Computed values

B3LYP-D4/C-PCM gives the first transition state in the wet etching of AlN by F⁻(aq), modeled as Al-N bond breaking in the AlF2(H2O)-NHAl(OH)2(H2O) cluster (3 further explicit waters, etchant at 1 mol/L, a path on which the metal first binds the new group; at this point: Al-F forms and 2 H transfers) a Al-N distance (bond to the leaving group) of 1.908 Å, a magnitude of the imaginary frequency of 110 cm-1, a Al-F distance (forming bond) of 2.454 Å and an angle between the forming bond and the bond to the leaving group of 78 degrees.
B3LYP-D4/C-PCM predicts that the AlN model cluster Al(OH)F(H2O)-NHAl(OH)2(H2O) at the first transition state of its aluminum–nitrogen bond cleavage by HF in aqueous medium (3 further explicit waters, etchant at 1 mol/L, a path on which the metal first binds the new group; at this point: Al-F forms) has a Al-N distance (bond to the leaving group) of 1.901 Å, a magnitude of the imaginary frequency of 125 cm-1, a Al-F distance (forming bond) of 2.580 Å and an angle between the forming bond and the bond to the leaving group of 78 degrees.